We ran CCSD(T)//ωB97X-D3(BJ) on the gas-phase dissociation RhHCl2 → RhCl2 + H (remark: not checked against measurements; a ground state's spin is unsure) and found that its bond dissociation energy at 0 K is 2.38 eV.

When P21/c ZrO2 with 12.5% of the cations replaced by Al and 12.5% by Ta (fully relaxed, single Zr24Al4Ta4O64 SQS) is calculated with r2SCAN+rVV10 (remark: not checked against measurements), the Hill bulk modulus is 203 GPa and the Hill shear modulus is 86 GPa.

When O migration toward the interior of θ-CuAl2 at its Al-terminated (001) surface (O coverage 5.5 nm⁻² (4 per cell), least strongly bound atom, lowest-energy adsorption site → lowest-energy subsurface site (depth ≤ 2.15 Å), others stay on the surface) is calculated with BEEF-vdW on rescaled rev-vdW-DF2 geometries (remark: not checked against measurements), the overall barrier (without zero-point energy) is 1.79 eV.

When the reaction C2H2(g) → C2H2* (addition to dangling bonds; one C atom bonds to each site) at an atom of a step's edge and a top atom bonded to it (bare C and bare Si) on stepped (0001) surface of 4H-SiC (bilayer step height), all other surface sites capped by H (surface cell area 2.62 nm²) is calculated with transition-state theory on RPBE//r2SCAN+rVV10 (remark: r2SCAN+rVV10 missed its lab check on barriers), the log10 of the rate of crossing the barrier in s⁻¹ (from the gas at 1 Torr, per free site, 1100 °C) is 2.3, the log10 of the rate of crossing the barrier in s⁻¹ (from the gas at 1 Torr, per free site, 1350 °C) is 2.5 and the log10 of the rate of crossing the barrier in s⁻¹ (from the gas at 1 Torr, per free site, 1600 °C) is 2.6.

When the aqueous cleavage of the Ge-O bond of GeCl2(OH)-OGeH3 (a cluster model of GeO2) by HF2⁻ (3 further explicit waters, etchant at 1 mol/L, associative path) is calculated with PBE0-D3(BJ)/SMD//B3LYP-D4 (remark: this method missed its lab check), the Gibbs energy of the reactant complex relative to the separated reactants (25 °C) is 16.7 kJ/mol, the Gibbs energy of the first transition state relative to the separated reactants (Ge-F forms, 25 °C) is 40.3 kJ/mol, the Gibbs energy of the first intermediate relative to the separated reactants (adduct, 25 °C) is 1.8 kJ/mol, the Gibbs energy of the second transition state relative to the separated reactants (Ge-F forms and 3 H transfers, 25 °C) is 38.1 kJ/mol, the Gibbs energy of the second intermediate relative to the separated reactants (adduct, 25 °C) is 0.0 kJ/mol and the Gibbs energy of the third transition state relative to the separated reactants (Ge-O breaks, 25 °C) is 26.6 kJ/mol.

We ran r2SCAN+rVV10 with PBEsol's Born charges and ε∞ on an anatase cell of 8 TiO2 units in which aluminum replaces 2 of the titanium atoms and 1 oxygen atom is missing (lowest arrangement found, (101) film at -2% biaxial strain, space group P-1, the ideal anatase cell's axes, single domain at 0 K and fixed strain) (remark: this method missed its lab check; the anatase cell is partly reconstructed; functionals give different space groups; for one orientation of the dopants) and found that its permittivity between fields of ±1 MV/cm (normal to the film) is 16.7, its polarization induced by 1 MV/cm (normal to the film) is 1.39 μC/cm² and its energy density stored at 1 MV/cm (normal to the film) is 0.70 J/cm³.

When thermal atomic layer deposition of Mo on Mo(110) using Mo((CH3)3CN)2Cl2 followed by O2 (doses: 10 Pa for 2 s then 100 Pa for 10 s, with 5 s purges) is calculated with a mean-field microkinetic model on r2SCAN+rVV10//rev-vdW-DF2 (worse than guessing on published processes) (remark: this model missed its lab check; the model has no sink for the precursor's carbon, so any that stays limits growth; saturation is unsure, as dense layers rebuild the surface; no growth of Mo, with solid MoO2 favoured; that may be false, as this functional puts deposition too far uphill), the net Mo growth per cycle (200 °C) is 0.00 atoms/nm² and the net Mo growth per cycle (400 °C) is 0.00 atoms/nm².

We ran ωB97M(2)//PBE0-D3(BJ) on the gas-phase reaction SiCl3OCH(CH2N(CH3)2)(CH3) → CH3CHCHN(CH3)CH3 + SiCl3OH (remark: not checked against measurements) and found that its reaction enthalpy at 298 K is 54.7 kJ/mol.

We ran transition-state theory on optB88-vdW//r2SCAN+rVV10 on the reaction [C4H10N]* + MoO2Cl2 → Cl* + [C4H10N]MoO2Cl* at a full inhibitor layer of butylamine (bound by BuNH2 + OH* → C4H10N* + H2O; 3.6 per nm²), less one molecule per cell, on amorphous Al2O3 surface bearing 7.2 OH groups per nm² (A = 1.11 nm², P = 10 Pa) (remark: not checked against measurements; an unconfirmed saddle; one patch of a glass that a learned potential made; other bonds change too; the slab has a lower form; with estimated vibrations) and found that its log10 of the rate constant of the reaction from the adsorbed state in s⁻¹ (400 °C) is 4.1.

When zirconium incorporated on the yttrium sublattice in cubic yttrium oxide (at the 8a Wyckoff position with 6 O nearest neighbours, average distance 2.28 Å) is calculated with HSE06 hybrid DFT (remark: a lower state may be missing; the carriers may be the host's own; a charge may not be stable; a further charge may be stable; this method missed its lab check), the lowest stable charge is -1 e.

When AlBr adsorbed on Al/Sc-terminated Al3Sc(111) is calculated with RPBE//rev-vdW-DF2 (remark: the same calculation in rev-vdW-DF2 missed its lab check on binding energies), the harmonic free energy of adsorption at 10 Pa (200 °C) is -0.61 eV, the harmonic free energy of adsorption at 10 Pa (300 °C) is -0.37 eV and the harmonic free energy of adsorption at 10 Pa (400 °C) is -0.13 eV.

We ran transition-state theory on r2SCAN+rVV10 on the etch step *Hf + *OH + HF(g) + HF(g) → *Hf-F + HF(g) + H2O(g) (HF turning OH into H2O, with a second HF as the proton's relay) on hydroxylated monoclinic HfO2(-111), with 2.3 terminal OH, 2.3 bridging OH and 2.3 H2O per nm² (1.31 nm² cell) (remark: not checked against measurements; a barrierless path may exist; a higher saddle may lie on the way; a lower path may exist; the products lie above the transition state; the saddle covers only a later part of the step) and found that its log10 of the rate constant of crossing the barrier in s⁻¹ (from the start of the path, 25 °C) is 11.8.

When selenium incorporated on the oxygen sublattice in IGZO (InGaZnO4) (space group P2/m) (ordered cation arrangement, at the O site with 2 Ga and 2 Zn nearest neighbours, mean distance 2.03 Å, net magnetization 1 μB in charge state +1 and 0 μB in charge state 0, metastable structure in charge state 0) is calculated with DD-r2SCAN (remark: one charge is never the lowest (negative U); such barriers missed their lab check, and real ones can be far lower), the classical capture barrier from the configuration-coordinate curves (electron capture at charge +1) is 0.60 eV, the Marcus capture barrier (electron capture at charge +1) is 0.74 eV, the classical capture barrier from the configuration-coordinate curves (hole capture at charge 0) is 0.39 eV and the Marcus capture barrier (hole capture at charge 0) is 0.26 eV.

When a (011) twin boundary in NiSi with the MnP structure is calculated with r2SCAN meta-GGA (remark: not checked against measurements), the work of separation is 3.16 J/m².

We ran HSE06 hybrid DFT on iron at an interstitial site in alpha-quartz silica (at the global minimum of its migration energy profile) (remark: not checked against measurements) and found that its relaxation volume (charge +1, Fermi level at the valence band top) is 12.4 Å³ and its relaxation volume (charge +1, Fermi level at the conduction band bottom) is 29.3 Å³.

We ran r2SCAN+rVV10 with PBEsol's Born charges and ε∞ on a rock-salt MgO supercell with 2 of its 16 Mg atoms replaced by Be (one quasi-random cell, stress-free, space group Cm, pseudocubic axes a ≤ b ≤ c, single domain at 0 K and fixed strain) (remark: not checked against measurements; r2SCAN+rVV10 misses the rise in permittivity seen in real (Be,Mg)O films) and found that its permittivity between fields of ±1 MV/cm (along c) is 10.2, its polarization induced by 1 MV/cm (along c) is 0.82 μC/cm² and its energy density stored at 1 MV/cm (along c) is 0.41 J/cm³.